DFT results

[r²SCAN+rVV10//rev-vdW-DF2] the reaction CH3CH2OH* → CH2CH2OH* + H* on Ru(0001) precovered with 2.9 PF3 per nm², 1.02 nm² cell (remark: the same calculation in rev-vdW-DF2 missed its lab check on clean surfaces' barriers): activation barrier relative to the adsorbed reactant = 0.58 eV, reverse barrier referenced to the products adsorbed separately = 0.84 eV, transition-state energy relative to that on the clean surface, both referenced to the gas phase = -0.16 eV
[rev-vdW-DF2] the reaction IrCp(CO)2* → Ir(cyclo[CCHCHCHCH])(CO)2* + H* on Ir(211) precovered with 5.5 H per nm², 1.82 nm² cell (remark: this method missed its lab check on clean surfaces' barriers; an adsorbate's ring lies on the surface, and has nearly left its metal): activation barrier relative to the adsorbed reactant = 0.76 eV
[optB88-vdW//rev-vdW-DF2] reaction cyclo[CH2CHCHCHCHCHCHCH]* → cyclo[CHCHCHCHCHCHCHCH]* + H* on Al/Cu-terminated η2-CuAl(001) (axes b < c < a) (remark: the same calculation in rev-vdW-DF2 missed its lab check): activation barrier relative to the adsorbed reactant = 0.97 eV
[optB88-vdW//rev-vdW-DF2] bond-breaking step that turns adsorbed AlHCl into adsorbed AlCl plus hydrogen adatom on Al/Ru-terminated RuAl(110) (remark: the same calculation in rev-vdW-DF2 missed its lab check; the top lies below the separated reactants or products): activation barrier relative to the adsorbed reactant = 0.04 eV
[rev-vdW-DF2] RhCl(PF3)(ads) → RhCl(ads) + PF3(ads) on Rh(100) (remark: this method missed its lab check; an earlier saddle may be higher): activation barrier relative to the adsorbed reactant = 0.12 eV
[rev-vdW-DF2] the reaction Al(CH3)F* → Al(CH3)* + F* on Al-terminated D023-ZrAl3(110) (remark: this method missed its lab check): activation barrier relative to the adsorbed reactant = 0.44 eV
[r²SCAN+rVV10//rev-vdW-DF2] elementary step HCHO* → CH2* + O* on Cl-covered Mo(110) with 8.9 preadsorbed Cl atoms per nm², 1.12 nm² surface supercell (remark: the same calculation in rev-vdW-DF2 missed its lab check on clean surfaces' barriers; the layer rearranges into a higher form than its reference, and a lower one may exist): activation barrier relative to the adsorbed reactant = 0.59 eV, reverse barrier referenced to the products adsorbed separately = 2.22 eV, transition-state energy relative to that on the clean surface, both referenced to the gas phase = 1.84 eV
[rev-vdW-DF2] the reaction SiH2I2* → SiHI2* + H* on Si-terminated CoSi2(111) precovered with 1.3 iPr-amd per nm², 1.49 nm² cell, iPr-amd: N,N'-diisopropylacetamidinate (remark: this method missed its lab check on clean surfaces' barriers; the barrier may be too low, as DFT didn't follow the whole path): activation barrier relative to the adsorbed reactant = 0.53 eV, reverse barrier referenced to the products adsorbed separately = 1.45 eV, Ea,app (from the gas-phase reactant) = -0.01 eV
[optB88-vdW//rev-vdW-DF2] the reaction SiHF* → SiF* + H* on Ni/Si-terminated NiSi(010) (axes b < a < c) (remark: the same calculation in rev-vdW-DF2 missed its lab check): activation barrier relative to the adsorbed reactant = 0.37 eV
[rev-vdW-DF2] reaction SiH3CH3* → CH3* + SiH3* on Si-terminated IrSi(011) (axes b < a < c) precovered with 2.5 CH2CHCH2 per nm², 1.57 nm² surface supercell (remark: this method missed its lab check on clean surfaces' barriers): activation barrier relative to the adsorbed reactant = 1.97 eV, Ea,app (from the gas-phase reactant) = 1.67 eV, transition-state energy relative to that on the clean surface, both referenced to the gas phase = 0.54 eV